DFT results

At the r2SCAN+D3(BJ)-ATM level, the $\mathrm{La_{Ba}}$ defect (14-fold site) in Ba$_5$Bi$_3$ in P6$_3$/mcm, hexagonal (1 in 20) shows a substitution energy E$_{sub}$ of 0.8 eV.
According to DFT-r2SCAN, Sb substituting for P (site 2 of 5) in a sheet of AsP5 (1 in 25) has a cell parameter a of 3.367 angstrom, a unit-cell parameter b of 14.39 angstrom, a distance between the outermost atomic planes of 3.187 angstrom, a ⟨d$_{NN}$⟩ (dopant site, 3-fold coordination) of 2.558 angstrom and a change in the in-plane area per atom of 1.124 %.
At the LDA (VWN) level, Sr$_2$TaO$_4$ in I4/mmm, tetragonal shows an electronic DOS in a window of about ±0.2 eV centered on the Fermi energy of 0.359 states/eV per atom.
According to DFT-r2SCAN, SnGe$_2$Si$_3$C$_2$ in Cm, monoclinic has a formation energy from the elements of 0.5 eV per atom.
According to DFT-r2SCAN, ZrNbAlC (11$\bar{2}$0) in P$\bar{6}$m2, hexagonal (7.9 Å film) has an E$_{surf}$ of 2.3 J/m².
At the DFT-PBEsol level, the $\mathrm{Vac_{N}}^{×}$ defect (site 2 of 4) in Ba$_2$NbN$_3$ in C2/c, monoclinic (24-atom cell, from the pure elements) shows a formation enthalpy of 3.4 eV.
According to DFT-HSE06, S substituting for O in Y6In2CO in Fm-3m (1 in 4) has an electronic DOS in a window of about ±0.4 eV centered on the Fermi energy of 0.366 states/eV per atom.
At the DFT-r2SCAN level, the $\mathrm{Pt_{Au}}$ defect in CrPd$_2$Au in P4/mmm, tetragonal (1 in 8) shows a cell parameter a of 3.979 angstrom, a lattice constant c of 3.877 angstrom, a ⟨d$_{NN}$⟩ (dopant site, 12-fold coordination) of 2.763 angstrom and an atomic volume change ΔΩ/Ω$_0$ of -0.588 %.
At the r2SCAN+D3(BJ) level, a free-standing 2D crystal of 4H-PbI$_2$ (4 layers) shows an energy of cleavage of 0.2 J/m².
At the TM level, the $\mathrm{Ti_{Ge}}$ defect in stannite Cu$_2$ZnGeSe$_4$ (1 in 4) (remark: doubtful: it includes the strain energy of another functional's geometry) shows a substitution energy E$_{sub}$ of -1.7 eV.
According to PET-OMat-S (machine-learned potential), Au$_9$CuAg$_2$ in Cmmm, orthorhombic has a transverse wave speed c$_T$ in a polycrystalline solid of 0.949 km/s and a θ$_D$ from the mean sound velocity of 124.0 K.
According to DFT-r2SCAN, the $\mathrm{Ni_{Cu}}$ defect in MgYCu$_4$ in F$\bar{4}$3m, cubic (1 in 16) (remark: doubtful) has a substitution energy E$_{sub}$ of 0.0 eV.